Relaxed structures from a DFT study of the reaction O-AlEt2* + H2O → O-AlEt(OH)* + C2H6 (co-reactant's ligand exchange; following O-H* + AlEt3 → O-AlEt2* + C2H6; the grafted Al is bonded to one O and one OH of the surface) on hydroxylated hexagonal La2O3(0001), with 10.0 OH per nm²

They can include metastable forms and reference structures, such as a clean host or a free molecule. Learned potentials proposed many of the starting structures, and made any amorphous part.

A slab (AlC4H21La36O60), relaxed in r2SCAN+rVV10 with the first 45 atoms held:
122
Lattice="11.7859 0 0 -5.893 10.2069 0 0 0 30" pbc="T T F"
O 1.963 1.134 6
O 5.891 1.134 6
O 9.82 1.134 6
O -0.001 4.536 6
O 3.927 4.536 6
O 7.856 4.536 6
O -1.966 7.938 6
O 1.963 7.938 6
O 5.891 7.938 6
La -0.001 2.267 6.603
La 3.928 2.267 6.603
La 7.856 2.267 6.603
La -1.965 5.67 6.603
La 1.963 5.67 6.603
La 5.892 5.67 6.603
La -3.93 9.072 6.603
La -0.001 9.072 6.603
La 3.928 9.072 6.603
O 3.926 0 8.106
O 7.855 0 8.106
O 11.784 0 8.106
O 1.962 3.402 8.106
O 5.891 3.402 8.106
O 9.82 3.402 8.106
O -0.002 6.805 8.106
O 3.926 6.805 8.106
O 7.855 6.805 8.106
La 1.96 1.131 9.585
La 5.888 1.131 9.585
La 9.817 1.131 9.585
La -0.005 4.533 9.585
La 3.924 4.533 9.585
La 7.853 4.533 9.585
La -1.969 7.936 9.585
La 1.96 7.936 9.585
La 5.888 7.936 9.585
O -0.004 2.265 10.241
O 3.924 2.265 10.241
O 7.853 2.265 10.241
O -1.968 5.668 10.241
O 1.96 5.668 10.241
O 5.889 5.668 10.241
O -3.933 9.07 10.241
O -0.004 9.07 10.241
O 3.924 9.07 10.241
O 5.892 1.037 12.01
O 1.89 1.162 12.049
O 9.882 1.175 12.04
O 5.892 7.953 11.959
O 4.001 4.558 12.097
O 7.785 4.576 12.099
O -1.943 7.893 12.131
O 1.919 7.894 12.139
O -0.003 4.563 12.249
La 3.919 2.205 12.676
La 7.861 2.225 12.684
La 2.061 5.627 12.73
La -0.013 9.065 12.666
La 3.976 9.102 12.738
La -0.005 2.25 12.794
La -2.057 5.63 12.751
La 5.886 5.806 12.753
La -3.986 9.089 12.768
O 5.876 2.725 14.234
O 2.537 3.193 14.321
O 9.251 3.235 14.312
O 4.059 7.217 14.271
O 5.852 9.903 14.265
O 3.638 0.178 14.447
O 8.14 0.186 14.421
O -4.081 7.263 14.356
H 5.903 3.621 14.666
O 0.003 8.687 15.023
O 1.726 5.811 15.088
O -1.712 5.869 15.123
O 5.901 5.146 15.199
O 0 2.376 15.321
La 5.916 0.769 15.767
La 9.785 1.324 15.764
La 2.017 1.364 15.774
La 3.725 4.607 15.824
La 8.089 4.655 15.848
La 5.834 7.868 15.798
La 2.09 7.96 15.828
La -2.061 8.015 15.949
La 0.001 4.644 16.132
O 4.252 2.306 16.747
O 7.557 2.329 16.716
O -4.173 9.432 16.897
O 4.052 9.361 16.88
O 3.943 6.542 17.166
O 7.877 6.651 17.282
O 0.088 6.866 17.254
O 1.874 3.559 17.352
O -1.899 3.734 17.351
O -1.129 9.677 17.581
H 7.703 2.193 17.658
H 4.137 2.327 17.702
O 1.564 9.69 17.711
H -4.166 9.066 17.787
H -0.279 1.631 18.089
H 3.85 6.872 18.065
H 0.687 9.554 18.115
H -1.775 10.119 18.138
H 7.892 6.562 18.239
H 0.055 7.206 18.152
H -1.963 3.52 18.285
H 1.953 3.555 18.309
Al 3.235 9.591 18.438
C -0.531 1.378 19.127
H 9.163 1.972 19.116
C 9.761 1.074 19.322
H 0.083 0.509 19.382
H 5.379 7.442 19.503
H 2.795 7.209 19.558
H -0.17 2.218 19.733
C 3.318 8.143 19.813
C 4.741 7.831 20.307
H 9.587 0.894 20.393
H 2.739 8.534 20.662
H 5.232 8.735 20.681
H 4.772 7.095 21.117

A slab (AlC4H23La36O61), relaxed in r2SCAN+rVV10 with the first 45 atoms held:
125
Lattice="11.7859 0 0 -5.893 10.2069 0 0 0 30" pbc="T T F"
O 1.963 1.134 6
O 5.891 1.134 6
O 9.82 1.134 6
O -0.001 4.536 6
O 3.927 4.536 6
O 7.856 4.536 6
O -1.966 7.938 6
O 1.963 7.938 6
O 5.891 7.938 6
La -0.001 2.267 6.603
La 3.928 2.267 6.603
La 7.856 2.267 6.603
La -1.965 5.67 6.603
La 1.963 5.67 6.603
La 5.892 5.67 6.603
La -3.93 9.072 6.603
La -0.001 9.072 6.603
La 3.928 9.072 6.603
O 3.926 0 8.106
O 7.855 0 8.106
O 11.784 0 8.106
O 1.962 3.402 8.106
O 5.891 3.402 8.106
O 9.82 3.402 8.106
O -0.002 6.805 8.106
O 3.926 6.805 8.106
O 7.855 6.805 8.106
La 1.96 1.131 9.585
La 5.888 1.131 9.585
La 9.817 1.131 9.585
La -0.005 4.533 9.585
La 3.924 4.533 9.585
La 7.853 4.533 9.585
La -1.969 7.936 9.585
La 1.96 7.936 9.585
La 5.888 7.936 9.585
O -0.004 2.265 10.241
O 3.924 2.265 10.241
O 7.853 2.265 10.241
O -1.968 5.668 10.241
O 1.96 5.668 10.241
O 5.889 5.668 10.241
O -3.933 9.07 10.241
O -0.004 9.07 10.241
O 3.924 9.07 10.241
O 5.901 1.04 12.003
O 9.873 1.163 12.035
O 5.896 7.963 11.961
O 1.888 1.18 12.05
O 4.007 4.564 12.094
O 7.803 4.57 12.097
O -1.948 7.898 12.134
O 1.904 7.877 12.146
O -0.017 4.558 12.269
La 3.931 2.205 12.678
La 7.87 2.225 12.697
La 2.052 5.613 12.723
La 5.899 5.807 12.729
La -0.016 9.072 12.663
La 3.962 9.09 12.739
La -0.02 2.237 12.807
La -2.064 5.634 12.785
La -3.987 9.114 12.758
O 5.743 9.926 14.249
O 5.885 2.703 14.255
O 2.585 3.222 14.327
O 9.274 3.174 14.347
O 4.049 7.158 14.303
O 8.136 0.119 14.414
O 3.652 0.244 14.446
O -4.04 7.38 14.371
H 5.947 3.628 14.625
O -0.032 8.682 15.02
O 5.981 5.149 15.093
O 1.716 5.819 15.093
O -1.746 5.833 15.163
O 0.076 2.359 15.339
La 9.852 1.255 15.737
La 3.775 4.696 15.736
La 5.917 0.769 15.782
La 2.109 1.435 15.828
La 5.859 7.874 15.791
La 2.036 7.984 15.791
La -2.11 8.005 15.944
La 8.075 4.58 15.984
La 0.001 4.631 16.143
O 7.661 2.195 16.707
O 4.433 2.47 16.843
O 3.97 9.252 16.879
O -4.255 9.49 16.859
O 1.964 3.606 17.332
O -3.874 6.721 17.254
O 0.132 6.857 17.261
O -1.827 3.663 17.398
O 4.398 6.355 17.35
O -1.243 9.736 17.538
H 7.756 2.096 17.661
H 4.048 2.44 17.725
O 1.483 9.656 17.699
H 5.806 3.615 17.761
H -4.18 9.15 17.756
H 5.673 5.149 17.959
O 6.304 4.398 18.058
H 4.074 6.845 18.113
H 0.614 9.485 18.1
H -0.286 1.437 18.154
H 7.776 6.519 18.185
H 0.101 7.141 18.179
H -1.773 10.136 18.23
H -1.932 3.438 18.325
H 2.072 3.733 18.279
Al 3.15 9.506 18.435
H 9.151 1.865 19.142
C -0.565 1.2 19.189
C 9.713 0.947 19.355
H 2.677 7.059 19.384
H 0.013 0.312 19.462
H -0.191 2.031 19.799
H 5.205 7.395 19.848
C 3.095 8.008 19.754
H 9.513 0.77 20.422
C 4.408 7.747 20.513
H 2.341 8.347 20.482
H 4.777 8.665 20.979
H 4.31 7.001 21.308

A slab (AlC4H23La36O61), relaxed in r2SCAN+rVV10 with the first 45 atoms held:
125
Lattice="11.7859 0 0 -5.893 10.2069 0 0 0 30" pbc="T T F"
O 1.963 1.134 6
O 5.891 1.134 6
O 9.82 1.134 6
O -0.001 4.536 6
O 3.927 4.536 6
O 7.856 4.536 6
O -1.966 7.938 6
O 1.963 7.938 6
O 5.891 7.938 6
La -0.001 2.267 6.603
La 3.928 2.267 6.603
La 7.856 2.267 6.603
La -1.965 5.67 6.603
La 1.963 5.67 6.603
La 5.892 5.67 6.603
La -3.93 9.072 6.603
La -0.001 9.072 6.603
La 3.928 9.072 6.603
O 3.926 0 8.106
O 7.855 0 8.106
O 11.784 0 8.106
O 1.962 3.402 8.106
O 5.891 3.402 8.106
O 9.82 3.402 8.106
O -0.002 6.805 8.106
O 3.926 6.805 8.106
O 7.855 6.805 8.106
La 1.96 1.131 9.585
La 5.888 1.131 9.585
La 9.817 1.131 9.585
La -0.005 4.533 9.585
La 3.924 4.533 9.585
La 7.853 4.533 9.585
La -1.969 7.936 9.585
La 1.96 7.936 9.585
La 5.888 7.936 9.585
O -0.004 2.265 10.241
O 3.924 2.265 10.241
O 7.853 2.265 10.241
O -1.968 5.668 10.241
O 1.96 5.668 10.241
O 5.889 5.668 10.241
O -3.933 9.07 10.241
O -0.004 9.07 10.241
O 3.924 9.07 10.241
O 5.884 1.032 12.009
O 1.899 1.157 12.05
O 9.88 1.189 12.046
O 5.889 7.967 11.959
O 3.991 4.555 12.093
O 7.779 4.577 12.102
O -1.936 7.879 12.121
O 1.926 7.896 12.149
O 0.004 4.563 12.265
La 3.919 2.21 12.685
La 7.845 2.22 12.687
La -2.056 5.627 12.744
La 5.877 5.814 12.74
La -0.017 9.059 12.662
La 3.98 9.121 12.734
La 0.003 2.244 12.794
La 2.07 5.624 12.76
La -3.973 9.081 12.768
O 5.867 2.695 14.266
O 9.184 3.232 14.335
O 4.048 7.314 14.28
O 5.952 9.922 14.264
O 3.643 0.117 14.45
O 2.548 3.153 14.352
O -4.069 7.214 14.361
O 8.121 0.227 14.452
H 5.872 3.625 14.63
O 0.013 8.648 15.012
O 5.844 5.137 15.113
O 1.775 5.774 15.126
O -1.703 5.857 15.125
O -0.058 2.393 15.306
La 1.953 1.308 15.736
La 5.901 0.732 15.762
La 9.732 1.392 15.815
La 8.052 4.704 15.784
La 2.126 7.945 15.821
La 5.829 7.888 15.794
La -2.032 8 15.949
La 3.757 4.508 15.953
La 0.016 4.647 16.157
O 4.132 2.109 16.765
O 7.344 2.438 16.879
O -4.106 9.364 16.913
O 4.116 9.412 16.866
O 3.921 6.6 17.113
O -1.952 3.685 17.274
O 0.043 6.848 17.269
O 1.827 3.511 17.38
O 7.64 6.511 17.369
O -1.052 9.586 17.61
H 7.679 2.157 17.739
H 4.139 2.269 17.714
H 6.151 3.543 17.698
O 1.626 9.696 17.697
H -4.176 9.128 17.843
O 5.529 4.226 18.043
H -0.261 1.69 18.083
H 6.028 5.059 18.052
H 3.889 6.794 18.054
H 0.013 7.283 18.126
H 0.747 9.571 18.106
H -1.699 10.112 18.086
H 9.712 3.584 18.221
H 1.946 3.415 18.328
H 7.82 6.672 18.299
Al 3.298 9.606 18.427
C -0.515 1.434 19.119
H 9.175 2.006 19.11
C 9.78 1.11 19.306
H 5.484 7.477 19.315
H 0.108 0.573 19.382
H 2.899 7.237 19.562
H -0.17 2.28 19.725
C 3.448 8.161 19.796
C 4.902 7.829 20.178
H 9.603 0.918 20.373
H 5.418 8.715 20.558
H 2.938 8.54 20.693
H 4.986 7.056 20.949

A slab (AlC4H23La36O61), relaxed in r2SCAN+rVV10 with the first 45 atoms held:
125
Lattice="11.7859 0 0 -5.893 10.2069 0 0 0 30" pbc="T T F"
O 1.963 1.134 6
O 5.891 1.134 6
O 9.82 1.134 6
O -0.001 4.536 6
O 3.927 4.536 6
O 7.856 4.536 6
O -1.966 7.938 6
O 1.963 7.938 6
O 5.891 7.938 6
La -0.001 2.267 6.603
La 3.928 2.267 6.603
La 7.856 2.267 6.603
La -1.965 5.67 6.603
La 1.963 5.67 6.603
La 5.892 5.67 6.603
La -3.93 9.072 6.603
La -0.001 9.072 6.603
La 3.928 9.072 6.603
O 3.926 0 8.106
O 7.855 0 8.106
O 11.784 0 8.106
O 1.962 3.402 8.106
O 5.891 3.402 8.106
O 9.82 3.402 8.106
O -0.002 6.805 8.106
O 3.926 6.805 8.106
O 7.855 6.805 8.106
La 1.96 1.131 9.585
La 5.888 1.131 9.585
La 9.817 1.131 9.585
La -0.005 4.533 9.585
La 3.924 4.533 9.585
La 7.853 4.533 9.585
La -1.969 7.936 9.585
La 1.96 7.936 9.585
La 5.888 7.936 9.585
O -0.004 2.265 10.241
O 3.924 2.265 10.241
O 7.853 2.265 10.241
O -1.968 5.668 10.241
O 1.96 5.668 10.241
O 5.889 5.668 10.241
O -3.933 9.07 10.241
O -0.004 9.07 10.241
O 3.924 9.07 10.241
O 5.895 1.036 12.005
O 1.893 1.171 12.044
O 5.889 7.961 11.959
O 9.879 1.183 12.051
O 3.996 4.564 12.097
O 7.785 4.57 12.087
O -1.937 7.88 12.127
O 1.923 7.883 12.144
O -0.011 4.57 12.282
La 3.928 2.205 12.673
La 7.851 2.228 12.695
La 2.061 5.618 12.749
La 5.894 5.809 12.745
La -0.014 9.061 12.655
La 3.972 9.107 12.735
La 0 2.249 12.789
La -2.082 5.629 12.791
La -3.972 9.093 12.751
O 5.858 2.705 14.248
O 2.566 3.182 14.33
O -4.059 7.282 14.32
O 4.053 7.256 14.295
O 5.883 9.928 14.271
O 3.657 0.157 14.419
O 8.137 0.154 14.416
O 9.157 3.213 14.386
H 5.916 3.622 14.633
O 0.017 8.633 14.997
O 5.908 5.143 15.142
O 1.788 5.767 15.146
O -1.744 5.817 15.167
O -0.017 2.397 15.299
La 1.994 1.335 15.739
La 5.908 0.732 15.751
La 9.776 1.318 15.766
La 5.865 7.892 15.764
La 2.088 7.953 15.803
La 3.762 4.542 15.852
La -2.063 7.984 15.929
La 8.028 4.606 15.986
La 0.002 4.637 16.168
O 4.21 2.211 16.728
O 7.574 2.233 16.73
O 4.016 9.294 16.876
O -4.168 9.46 16.906
O 4.292 6.433 17.315
O -3.869 6.748 17.259
O 0.125 6.854 17.259
O 1.883 3.538 17.36
O -1.877 3.668 17.393
O -1.126 9.624 17.569
H 7.634 2.114 17.684
H 4.179 2.291 17.686
H -4.113 8.957 17.725
O 1.533 9.651 17.702
H 5.421 5.42 17.961
H -0.29 1.515 18.132
O 6.047 4.649 18.123
H 3.971 6.958 18.058
H 0.047 7.248 18.132
H 0.649 9.514 18.094
H -1.809 10.079 18.068
H 7.717 6.486 18.162
H -1.925 3.434 18.322
H 1.95 3.451 18.315
Al 3.195 9.531 18.432
H 5.919 4.381 19.036
H 9.152 1.887 19.142
C -0.549 1.265 19.169
H 0.052 0.387 19.423
C 9.737 0.982 19.354
H 2.741 7.096 19.461
H 5.302 7.411 19.748
H -0.181 2.1 19.778
C 3.199 8.046 19.775
H 9.552 0.8 20.422
C 4.551 7.78 20.457
H 2.498 8.42 20.537
H 4.96 8.699 20.887
H 4.494 7.048 21.271

A slab (AlC4H23La36O61), relaxed in r2SCAN+rVV10 with the first 45 atoms held:
125
Lattice="11.7859 0 0 -5.893 10.2069 0 0 0 30" pbc="T T F"
O 1.963 1.134 6
O 5.892 1.134 6
O 9.82 1.134 6
O -0.001 4.536 6
O 3.927 4.536 6
O 7.856 4.536 6
O -1.966 7.938 6
O 1.963 7.938 6
O 5.892 7.938 6
La -0.001 2.267 6.603
La 3.928 2.267 6.603
La 7.856 2.267 6.603
La -1.965 5.67 6.603
La 1.963 5.67 6.603
La 5.892 5.67 6.603
La -3.93 9.072 6.603
La -0.001 9.072 6.603
La 3.928 9.072 6.603
O 3.926 0 8.106
O 7.855 0 8.106
O 11.784 0 8.106
O 1.962 3.402 8.106
O 5.891 3.402 8.106
O 9.82 3.402 8.106
O -0.002 6.805 8.106
O 3.926 6.805 8.106
O 7.855 6.805 8.106
La 1.96 1.131 9.585
La 5.888 1.131 9.585
La 9.817 1.131 9.585
La -0.005 4.533 9.585
La 3.924 4.533 9.585
La 7.853 4.533 9.585
La -1.969 7.936 9.585
La 1.96 7.936 9.585
La 5.888 7.936 9.585
O -0.004 2.265 10.241
O 3.924 2.265 10.241
O 7.853 2.265 10.241
O -1.968 5.668 10.241
O 1.96 5.668 10.241
O 5.889 5.668 10.241
O -3.933 9.07 10.241
O -0.004 9.07 10.241
O 3.924 9.07 10.241
O 5.883 1.033 12.007
O 1.899 1.156 12.049
O 9.88 1.19 12.045
O 5.888 7.967 11.959
O 3.99 4.555 12.092
O 7.779 4.578 12.1
O -1.935 7.879 12.122
O 1.927 7.897 12.148
O 0.005 4.564 12.262
La 3.917 2.208 12.684
La 7.844 2.219 12.686
La -2.056 5.627 12.744
La 5.877 5.814 12.742
La -0.015 9.059 12.662
La 3.98 9.122 12.733
La 0.004 2.246 12.792
La 2.07 5.624 12.76
La -3.972 9.08 12.767
O 5.867 2.691 14.265
O 2.545 3.151 14.349
O 9.181 3.233 14.334
O 4.047 7.314 14.279
O 5.957 9.921 14.267
O 3.642 0.114 14.448
O 8.12 0.229 14.447
O -4.071 7.211 14.358
H 5.871 3.62 14.63
O 0.013 8.647 15.011
O 5.842 5.136 15.115
O 1.773 5.771 15.127
O -1.703 5.858 15.125
O -0.062 2.395 15.304
La 1.948 1.305 15.731
La 5.9 0.731 15.763
La 9.729 1.394 15.813
La 8.05 4.706 15.782
La 2.125 7.943 15.822
La 5.828 7.888 15.794
La -2.034 8 15.948
La 3.755 4.505 15.954
La 0.014 4.648 16.16
O 4.129 2.105 16.762
O 7.34 2.438 16.878
O -4.107 9.365 16.913
O 4.111 9.411 16.864
O 3.923 6.598 17.113
O -1.956 3.683 17.273
O 0.045 6.85 17.269
O 1.825 3.507 17.38
O 7.645 6.516 17.365
O -1.053 9.583 17.611
H 7.677 2.157 17.737
H 4.141 2.267 17.711
H 6.15 3.54 17.697
O 1.622 9.701 17.692
H -4.175 9.128 17.843
O 5.524 4.218 18.045
H -0.267 1.688 18.084
H 6.018 5.054 18.059
H 3.888 6.797 18.053
H 0.013 7.287 18.125
H 0.744 9.574 18.103
H -1.702 10.109 18.086
H 9.707 3.578 18.22
H 1.94 3.403 18.328
H 7.819 6.676 18.297
Al 3.292 9.606 18.425
C -0.522 1.434 19.12
H 9.168 2.004 19.112
C 9.774 1.109 19.306
H 5.473 7.478 19.338
H 0.103 0.576 19.386
H 2.886 7.235 19.555
H -0.179 2.283 19.725
C 3.431 8.16 19.794
C 4.88 7.83 20.194
H 9.597 0.915 20.373
H 5.391 8.717 20.578
H 2.91 8.54 20.684
H 4.956 7.058 20.967

A slab (AlC2H17La36O61), relaxed in r2SCAN+rVV10 with the first 45 atoms held:
117
Lattice="11.7859 0 0 -5.893 10.2069 0 0 0 30" pbc="T T F"
O 1.963 1.134 6
O 5.891 1.134 6
O 9.82 1.134 6
O -0.001 4.536 6
O 3.927 4.536 6
O 7.856 4.536 6
O -1.966 7.938 6
O 1.963 7.938 6
O 5.891 7.938 6
La -0.001 2.267 6.603
La 3.928 2.267 6.603
La 7.856 2.267 6.603
La -1.965 5.67 6.603
La 1.963 5.67 6.603
La 5.892 5.67 6.603
La -3.93 9.072 6.603
La -0.001 9.072 6.603
La 3.928 9.072 6.603
O 3.926 0 8.106
O 7.855 0 8.106
O 11.784 0 8.106
O 1.962 3.402 8.106
O 5.891 3.402 8.106
O 9.82 3.402 8.106
O -0.002 6.805 8.106
O 3.926 6.805 8.106
O 7.855 6.805 8.106
La 1.96 1.131 9.585
La 5.888 1.131 9.585
La 9.817 1.131 9.585
La -0.005 4.533 9.585
La 3.924 4.533 9.585
La 7.853 4.533 9.585
La -1.969 7.936 9.585
La 1.96 7.936 9.585
La 5.888 7.936 9.585
O -0.004 2.265 10.241
O 3.924 2.265 10.241
O 7.853 2.265 10.241
O -1.968 5.668 10.241
O 1.96 5.668 10.241
O 5.889 5.668 10.241
O -3.933 9.07 10.241
O -0.004 9.07 10.241
O 3.924 9.07 10.241
O 5.891 1.039 12.009
O 1.894 1.164 12.046
O 9.886 1.172 12.044
O 5.886 7.951 11.962
O 3.996 4.562 12.094
O 7.783 4.582 12.092
O -1.939 7.888 12.131
O 1.922 7.892 12.149
O -0.003 4.56 12.233
La 3.923 2.209 12.673
La 7.86 2.228 12.681
La 2.054 5.62 12.732
La -0.015 9.067 12.663
La 3.978 9.105 12.74
La -0.001 2.252 12.792
La -2.056 5.623 12.759
La 5.887 5.802 12.751
La -3.983 9.088 12.764
O 5.88 2.749 14.229
O 2.556 3.185 14.323
O 9.247 3.257 14.29
O -4.083 7.249 14.345
O 4.052 7.22 14.288
O 5.888 9.916 14.252
O 3.645 0.17 14.442
O 8.12 0.211 14.411
H 5.893 3.64 14.673
O 0.004 8.69 15.017
O 1.712 5.786 15.096
O -1.708 5.874 15.137
O 5.88 5.161 15.22
O 0 2.403 15.328
La 5.929 0.78 15.746
La 2.01 1.355 15.758
La 9.787 1.358 15.756
La 3.709 4.602 15.838
La 8.083 4.661 15.847
La 2.088 7.945 15.807
La 5.84 7.86 15.789
La -2.047 8.023 15.948
La -0.017 4.655 16.2
O 4.245 2.297 16.735
O 7.552 2.332 16.722
O 4.056 9.326 16.783
O -4.167 9.451 16.919
O 3.859 6.527 17.235
O 7.862 6.679 17.274
O 0.067 6.888 17.259
O 1.854 3.523 17.376
O -1.93 3.793 17.374
H 7.788 2.159 17.642
O -1.075 9.684 17.589
H 4.176 2.288 17.694
O 1.613 9.595 17.744
H -4.162 8.998 17.768
H 9.622 3.192 18.089
H 0.033 7.286 18.132
H 0.722 9.542 18.137
H -1.738 10.116 18.133
H 7.912 6.537 18.224
H 3.827 6.816 18.151
H 2.05 3.559 18.316
Al 3.303 9.67 18.329
O 9.512 1.212 18.556
H 5.698 7.739 19.049
H 10.201 1.432 19.186
H 5.952 9.291 19.826
C 5.389 8.355 19.902
C 3.87 8.605 19.895
H 3.341 7.646 19.984
H 5.741 7.843 20.804
H 3.595 9.144 20.812

A slab (AlC2H17La36O61), relaxed in r2SCAN+rVV10 with the first 45 atoms held:
117
Lattice="11.7859 0 0 -5.893 10.2069 0 0 0 30" pbc="T T F"
O 1.963 1.134 6
O 5.891 1.134 6
O 9.82 1.134 6
O -0.001 4.536 6
O 3.927 4.536 6
O 7.856 4.536 6
O -1.966 7.938 6
O 1.963 7.938 6
O 5.891 7.938 6
La -0.001 2.267 6.603
La 3.928 2.267 6.603
La 7.856 2.267 6.603
La -1.965 5.67 6.603
La 1.963 5.67 6.603
La 5.892 5.67 6.603
La -3.93 9.072 6.603
La -0.001 9.072 6.603
La 3.928 9.072 6.603
O 3.926 0 8.106
O 7.855 0 8.106
O 11.784 0 8.106
O 1.962 3.402 8.106
O 5.891 3.402 8.106
O 9.82 3.402 8.106
O -0.002 6.805 8.106
O 3.926 6.805 8.106
O 7.855 6.805 8.106
La 1.96 1.131 9.585
La 5.888 1.131 9.585
La 9.817 1.131 9.585
La -0.005 4.533 9.585
La 3.924 4.533 9.585
La 7.853 4.533 9.585
La -1.969 7.936 9.585
La 1.96 7.936 9.585
La 5.888 7.936 9.585
O -0.004 2.265 10.241
O 3.924 2.265 10.241
O 7.853 2.265 10.241
O -1.968 5.668 10.241
O 1.96 5.668 10.241
O 5.889 5.668 10.241
O -3.933 9.07 10.241
O -0.004 9.07 10.241
O 3.924 9.07 10.241
O 5.891 1.04 12.009
O 1.892 1.164 12.049
O 9.886 1.173 12.041
O 5.887 7.95 11.961
O 3.996 4.561 12.094
O 7.784 4.581 12.092
O -1.941 7.889 12.131
O 1.921 7.893 12.147
O -0.001 4.56 12.234
La 3.923 2.208 12.675
La 7.863 2.227 12.683
La 2.056 5.622 12.733
La -0.016 9.068 12.661
La 3.976 9.106 12.739
La -0.004 2.252 12.796
La -2.054 5.623 12.756
La 5.886 5.8 12.751
La -3.984 9.088 12.765
O 5.881 2.749 14.227
O 2.559 3.182 14.329
O 9.254 3.255 14.291
O -4.079 7.248 14.348
O 4.05 7.222 14.284
O 5.877 9.907 14.258
O 3.642 0.166 14.438
O 8.126 0.214 14.414
H 5.896 3.64 14.67
O 0.008 8.691 15.013
O 1.719 5.784 15.099
O -1.701 5.874 15.132
O 5.884 5.163 15.216
O 0.003 2.394 15.331
La 5.934 0.782 15.75
La 2.017 1.355 15.764
La 9.787 1.358 15.767
La 3.715 4.603 15.844
La 8.088 4.667 15.842
La 2.089 7.946 15.808
La 5.834 7.864 15.786
La -2.047 8.025 15.934
La -0.013 4.652 16.195
O 4.249 2.298 16.737
O 7.55 2.35 16.717
O 4.041 9.325 16.815
O -4.179 9.446 16.912
O 3.893 6.533 17.229
O 7.876 6.686 17.281
O 0.082 6.886 17.256
O 1.86 3.532 17.379
O -1.924 3.784 17.37
H 7.777 2.17 17.638
O -1.103 9.681 17.58
H 4.175 2.291 17.696
H -4.136 8.956 17.74
O 1.569 9.652 17.69
H 9.622 3.194 18.091
H 3.905 6.849 18.136
H 0.043 7.256 18.142
H 0.683 9.553 18.09
H -1.761 10.115 18.128
H 7.944 6.512 18.225
H 2.033 3.568 18.323
Al 3.244 9.678 18.339
O 9.485 1.209 18.581
H 10.157 1.423 19.23
H 2.13 6.896 19.41
H 4.427 7.954 19.873
C 3.497 8.537 19.938
C 2.319 7.592 20.235
H 1.392 8.154 20.38
H 3.654 9.184 20.812
H 2.471 6.989 21.136

A slab (AlC2H17La36O61), relaxed in r2SCAN+rVV10 with the first 45 atoms held:
117
Lattice="11.7859 0 0 -5.893 10.2069 0 0 0 30" pbc="T T F"
O 1.963 1.134 6
O 5.891 1.134 6
O 9.82 1.134 6
O -0.001 4.536 6
O 3.927 4.536 6
O 7.856 4.536 6
O -1.966 7.938 6
O 1.963 7.938 6
O 5.891 7.938 6
La -0.001 2.267 6.603
La 3.928 2.267 6.603
La 7.856 2.267 6.603
La -1.965 5.67 6.603
La 1.963 5.67 6.603
La 5.892 5.67 6.603
La -3.93 9.072 6.603
La -0.001 9.072 6.603
La 3.928 9.072 6.603
O 3.926 0 8.106
O 7.855 0 8.106
O 11.784 0 8.106
O 1.962 3.402 8.106
O 5.891 3.402 8.106
O 9.82 3.402 8.106
O -0.002 6.805 8.106
O 3.926 6.805 8.106
O 7.855 6.805 8.106
La 1.96 1.131 9.585
La 5.888 1.131 9.585
La 9.817 1.131 9.585
La -0.005 4.533 9.585
La 3.924 4.533 9.585
La 7.853 4.533 9.585
La -1.969 7.936 9.585
La 1.96 7.936 9.585
La 5.888 7.936 9.585
O -0.004 2.265 10.241
O 3.924 2.265 10.241
O 7.853 2.265 10.241
O -1.968 5.668 10.241
O 1.96 5.668 10.241
O 5.889 5.668 10.241
O -3.933 9.07 10.241
O -0.004 9.07 10.241
O 3.924 9.07 10.241
O 5.891 1.04 12.008
O 1.892 1.164 12.048
O 9.886 1.172 12.04
O 5.886 7.951 11.962
O 3.996 4.562 12.093
O 7.784 4.583 12.094
O -1.941 7.889 12.131
O 1.921 7.891 12.148
O -0.001 4.56 12.231
La 3.923 2.208 12.674
La 7.862 2.227 12.68
La 2.055 5.62 12.734
La -0.016 9.067 12.662
La 3.975 9.105 12.739
La -0.004 2.252 12.794
La -2.053 5.622 12.756
La 5.887 5.801 12.751
La -3.985 9.089 12.764
O 5.882 2.749 14.227
O 2.559 3.185 14.326
O 9.256 3.254 14.286
O 4.05 7.217 14.288
O -4.082 7.253 14.348
O 5.877 9.918 14.255
O 3.642 0.168 14.438
O 8.126 0.211 14.407
H 5.896 3.639 14.671
O 0.008 8.693 15.014
O 1.713 5.784 15.101
O -1.701 5.874 15.134
O 5.884 5.161 15.216
O 0.003 2.403 15.335
La 5.933 0.782 15.749
La 2.015 1.358 15.761
La 9.79 1.352 15.754
La 3.713 4.605 15.84
La 8.088 4.664 15.841
La 2.087 7.945 15.81
La 5.838 7.859 15.791
La -2.05 8.026 15.937
La -0.016 4.656 16.207
O 4.251 2.299 16.736
O 7.558 2.342 16.711
O 4.044 9.322 16.797
O -4.179 9.448 16.914
O 3.882 6.529 17.238
O 7.872 6.684 17.274
O 0.074 6.895 17.261
O 1.861 3.526 17.379
O -1.932 3.806 17.383
H 7.788 2.162 17.632
O -1.098 9.682 17.581
H 4.173 2.298 17.695
O 1.583 9.648 17.702
H -4.136 8.989 17.759
H 9.618 3.197 18.09
H 0.025 7.288 18.136
H 0.698 9.561 18.105
H -1.753 10.127 18.124
H 7.94 6.513 18.219
H 3.877 6.812 18.156
H 2.042 3.563 18.322
Al 3.267 9.68 18.329
O 9.502 1.214 18.563
H 10.181 1.431 19.205
H 2.984 7.673 19.896
H 4.65 8.192 19.909
C 3.618 8.572 19.927
C 3.375 9.291 21.263
H 2.35 9.666 21.337
H 4.031 10.159 21.375
H 3.546 8.65 22.134
